Calculated properties

Formula	Symmetry	System	Theory	Remark	Result	measured
orthorhombic CsAlCl4	Pnma	conduction electrons	HSE06 + SOC	-	Seebeck coefficient at 600 K (doping 1e+18 per cm³) -472 μV/K; Seebeck coefficient at 600 K (doping 1e+19 per cm³) -277 μV/K; Seebeck coefficient at 600 K (doping 1e+20 per cm³) -110 μV/K	-
tetragonal Na4UO5	I4/m	-	r²SCAN	-	electronic permittivity 3.32; ionic permittivity 7.41; refractive index 1.82; birefringence 0.089; reflectance below the gap 0.085; electronic polarisability 13.5 Å³ per formula unit	-
Mg14CoVO16	P4/mmm	-	r²SCAN+U	-	rms displacement at 298 K (O, c) 0.063 Å; rms displacement at 298 K (O, perpendicular to c) 0.063 Å	-
orthorhombic Mg3CdO4	Pmmm	-	r²SCAN	without LO-TO splitting	top optical phonon 590 cm⁻¹	-
Heusler LiAg2Sn	-	-	r²SCAN	has imaginary modes	most imaginary phonon frequency -22 cm-1; highest phonon frequency 278 cm-1	-
monoclinic SrTiF6·2H2O	P21/c	-	r²SCAN	-	rms displacement along one axis at 0 K (Sr) 0.044 Å; rms displacement along one axis at 0 K (Ti) 0.044 Å; rms displacement along one axis at 0 K (O) 0.077 Å; rms displacement along one axis at 0 K (H) 0.155 Å; rms displacement along one axis at 0 K (F) 0.075 Å	-
tetragonal La5GaSe8	I-4	free holes	HSE06 + SOC	-	Seebeck coefficient at 900 K (doping 1e+18 per cm³) 668 μV/K; Seebeck coefficient at 900 K (doping 1e+19 per cm³) 470 μV/K; Seebeck coefficient at 900 K (doping 1e+20 per cm³) 273 μV/K; Seebeck coefficient at 900 K (doping 1e+21 per cm³) 87 μV/K	-
C4H4MnN8O2	P21/c	-	r²SCAN+rVV10	-	mean on site force constant (Mn) 144 N/m; mean on site force constant (C) 833 N/m; mean on site force constant (O) 314 N/m; mean on site force constant (N) 712 N/m; mean on site force constant (H) 233 N/m	-
monoclinic CoInTiS3	P21/m	-	r²SCAN+rVV10	-	rms displacement along one axis at 0 K (Co) 0.047 Å; rms displacement along one axis at 0 K (In) 0.056 Å; rms displacement along one axis at 0 K (Ti) 0.044 Å; rms displacement along one axis at 0 K (S) 0.051 Å	-
zinc-blende InSb	F-43m	holes	r²SCAN + SOC	The undoped crystal's own electrons and holes change the coefficient by 10 μV/K or more up to 10¹⁹ per cm³ at 300 K, up to 10¹⁹ at 600 K and up to 10¹⁹ at 900 K, and the second set's often at heavier doping and lower temperature too. Those values, of which some even have their sign reversed, hang on the gap, and on giving electrons and holes the same relaxation time. r2SCAN can close a real gap. HSE06 gives these bands a gap of 0.12 eV	Seebeck coefficient at 900 K (doping 1e+18 per cm³) -66 μV/K; Seebeck coefficient at 900 K (doping 1e+19 per cm³) 74 μV/K; Seebeck coefficient at 900 K (doping 1e+20 per cm³) 178 μV/K; Seebeck coefficient at 900 K (doping 1e+21 per cm³) 80 μV/K	-
rhombohedral Al3O3(PO4)	R3m	-	r²SCAN	-	largest longitudinal e 0.95 C/m²; largest longitudinal d 4.0 pC/N; largest shear d 7.2 pC/N; size of hydrostatic d 2.1 pC/N; largest longitudinal g 59.1 mV m/N; largest thickness coupling k2 4.2 %	-
Sm2Pd2In	P4/mbm	-	r²SCAN	-	plasma energy (a) 3.6 eV; plasma energy (c) 4.1 eV	-
rhombohedral CuMgF6	R-3	-	r²SCAN and HSE06	-	strongest infrared line 581 cm-1; strongest infrared line's intensity 616 km/mol; total infrared intensity 2000 km/mol; highest polar longitudinal frequency 643 cm-1	-
orthorhombic HfZnGaAl	Pmmm	-	PBEsol + SOC	-	phonon energy below which half of the resistivity at 77 K lies 15 meV	-
ZnO	R3m	at 300 K	r²SCAN	-	frequency below which heat is carried in 100 nm grains (50%) 105 cm-1; frequency below which heat is carried in 100 nm grains (90%) 199 cm-1	-
coesite (SiO2)	C2/c	at 300 kelvin	r²SCAN	-	cubic forces at classical thermal displacements percent of harmonic 13; four phonon percent of heat carrying phonons scattering 18; tunnelling percent of conductivity 7	-
cubic TiFeRhAl	F-43m	conduction electrons	r²SCAN + SOC	The undoped crystal's own electrons and holes change the coefficient by 10 μV/K or more up to 10¹⁸ per cm³ at 300 K, up to 10¹⁹ at 600 K and up to 10²⁰ at 900 K, and the second set's often at heavier doping and lower temperature too. Those values, of which some even have their sign reversed, hang on the gap, and on giving electrons and holes the same relaxation time. HSE06 gives these bands a gap of 1.28 eV	highest power factor over relaxation time (300 K) 48 ×10¹⁰ W/(m K² s); highest power factor over relaxation time (600 K) 84 ×10¹⁰ W/(m K² s); highest power factor over relaxation time (900 K) 110 ×10¹⁰ W/(m K² s)	-
orthorhombic MoPt	Pmma	-	r²SCAN	-	superconducting temperature at other mu star (0.10) 0.80 K; superconducting temperature at other mu star (0.16) 0.00 K	-
Cd4Te3Se	P-43m	electrons	r²SCAN + SOC	-	highest power factor over relaxation time (300 K) 1.1 ×10¹⁰ W/(m K² s); highest power factor over relaxation time (600 K) 3.1 ×10¹⁰ W/(m K² s); highest power factor over relaxation time (900 K) 5.8 ×10¹⁰ W/(m K² s)	-
rhombohedral Cu2MgSn3S8	R-3m	-	r²SCAN + SOC	The undoped crystal's own electrons and holes change the coefficient by 10 μV/K or more up to 10¹⁸ per cm³ at 600 K and up to 10¹⁹ at 900 K, and the second set's often at heavier doping and lower temperature too. Those values, of which some even have their sign reversed, hang on the gap, and on giving electrons and holes the same relaxation time. r2SCAN usually makes a gap too narrow. HSE06 gives these bands a gap of 1.40 eV	undoped Seebeck coefficient (a, 600 K) -286 μV/K; undoped Seebeck coefficient (a, 900 K) -254 μV/K; undoped Seebeck coefficient (c, 600 K) -422 μV/K; undoped Seebeck coefficient (c, 900 K) -322 μV/K	-
rhombohedral SmSI	R-3m	at 600 kelvin	r²SCAN+rVV10	-	frequency below which heat is carried (50%) 36 cm-1; frequency below which heat is carried (90%) 95 cm-1	-
tetragonal KMgCl3	P4/mbm	-	r²SCAN	-	energy above hull 13 meV/atom; cohesive energy 3.50 eV/atom; density 2.33 g/cm³	KMgCl3 (phase not stated): density = 2.2 g/cm³
cubic BaB6	Pm-3m	free holes	HSE06 + SOC	-	Seebeck coefficient at 600 K (doping 1e+18 per cm³) 156 μV/K; Seebeck coefficient at 600 K (doping 1e+19 per cm³) 383 μV/K; Seebeck coefficient at 600 K (doping 1e+20 per cm³) 215 μV/K; Seebeck coefficient at 600 K (doping 1e+21 per cm³) 87 μV/K	-
MgCd4S5	I-4	-	r²SCAN+rVV10 and r²SCAN	-	elastic constant (C11) 80.5 GPa; elastic constant (C12) 50.6 GPa; elastic constant (C13) 56.7 GPa; elastic constant (C33) 74.6 GPa; elastic constant (C44) 25.6 GPa; elastic constant (C66) 19.6 GPa	-